When a neutral Mg vacancy (site 1 of 2) in Mg4CdZnO6 (C2/m) (24-atom cell, from the pure elements) is calculated with r²SCAN+D3(BJ), the ΔEf is 8.70 eV.